First-principles data

PET-OMat-S (machine-learned potential) gives the (001) surface of Co2GeSi (P21) (13.6 Å film) an E_surf of 1.73 J m⁻². DFT (PBEsol) gives a neutral O vacancy in rutile TiO2 (P42/mnm) (24-atom cell, O-rich) a formation energy E_f of 4.87 eV.